Task: estimate the r2SCAN+rVV10 result for the reaction Ru(tmm)(CO)3 → Ru(tmm)(CO)2* + CO (Ru(tmm)(CO)3 = tricarbonyl(trimethylenemethane)ruthenium) on OH-terminated disordered RuO₂ layer on Ru(0001) at 3.8 OH/nm², modelling native ruthenium oxide (1.57 nm² cell) (remark: not checked against measurements; one patch of a glass that a learned potential made; other bonds change too).
Answer: ΔE, separated reactants → separated products 0.33 eV

Q: What does r2SCAN on HSE06 geometries give for a nitrogen-for-oxygen substitution complexed with a boron-for-silicon substitution in quartz (silicon(IV) oxide) (P3₂21, trigonal) (charge 0, spin 1, about C1 symmetry, nucleus: O with 1 B at 1.42 Å and 1 Si at 1.60 Å, 2.43 Å from the atom with the most spin) (remark: the ground state is unsure; HSE06, which gave the structure, may spread the hole too far; in a test radical the isotropic part was over 25% off the all-electron value)?
A: The ¹⁷O isotropic hyperfine coupling constant is -5.54 MHz and the electron–nuclear dipolar coupling constant T for ¹⁷O (A∥ = A_iso + 2T) is -3.44 MHz.

Task: estimate the LDA result for a perovskite cell of 8 SrTiO₃ units with co-substitution of 1 Sr by La and 1 Ti by Sc (one quasi-random cell, stress-free, space group R3, pseudocubic axes a ≤ b ≤ c) (remark: the same calculation in PBEsol on the r2SCAN+rVV10 structure missed its lab check; its symmetry isn't settled).
Answer: high-frequency dielectric constant along a 5.98, ε^∞_bb 5.98 and electronic (ion-clamped) permittivity along c 5.98

Task: estimate the r2SCAN-D4//ωB97X-D3(BJ) result for the reaction ScH₂(OH)(g) + e⁻ → ScH(OH)(g) + H⁻(g) (remark: not checked against measurements).
Answer: thermochemical threshold E_th(0 K) 2.28 eV

Task: estimate the r2SCAN-D4//PBE0-D3(BJ) result for the gas-phase reaction CoCp(C2H4)2 → Co(C2H4)2 + Cp (remark: not checked against measurements).
Answer: bond dissociation enthalpy, ΔH_298 293.8 kJ mol⁻¹

Task: estimate the HSE06-D3(BJ)//r2SCAN+rVV10 result for the etch step F2(g) → F (on a further Si) + F (on its neighbour Si and a further Ge), with the surface's Si-Ge parted (the first reaction of F2 near the Si-Ge dimer bond of (*Ge)(*GeF)(*Si)SiF) on Si₀.₅Ge₀.₅(100)-2×1 capped with one F per dimer atom (at a site where one Si atom starts bonded to F at 1.59, Si at 2.36, Ge at 2.39, Ge at 2.47 Å, 1.22 nm² cell) (remark: r2SCAN+rVV10 missed its lab check on barriers; another bond may react more easily; one random arrangement of the alloy).
Answer: intrinsic barrier from the adsorbed state 0.14 eV, E_TS relative to the separated reactants 0.15 eV, E_a,rev 5.50 eV and overall activation barrier (maximum energy increase from any state to a subsequent one) 0.15 eV

Q: What does r2SCAN+rVV10 give for a Si dangling bond (backed by three Si, a centre of the Pb family) near the interface of HfO2/SiO2 on Si(110) (0.9 Å into the Si from interface 1, the upper (110) face of Si against SiO2, total charge 0, reaction: Si• + H2 → Si-H + H) (remark: one path at one site in one model; the released atom ends up bonded, not free; the same calculation in HSE06 missed its lab check)?
A: The E_a (forward) is 1.33 eV, the activation energy of the reverse reaction is 0.91 eV and the total-energy change from initial to final state is 0.42 eV.

Q: What does LAK on r2SCAN geometries give for a Ga atom (bonded to 5 O; to 6 O without the defect; 3.37 Å from the defect) at an O vacancy holding one H (charge -1; as H on metal; the missing O was bonded to 3 In and 1 Ga; nearest metals In at 2.0 Å, Ga at 2.1 Å, In at 2.2 Å, In at 2.4 Å and Ga at 3.2 Å) in amorphous indium gallium oxide with an atomic In:Ga ratio of 1:1 (remark: such values missed their lab check; a learned potential made the glass; it may ionize in a larger cell; metals trap two of the electrons, and in HSE06 such forms are almost never as stable as charge +1)?
A: The C_Q(⁷¹Ga) is 16.9 MHz.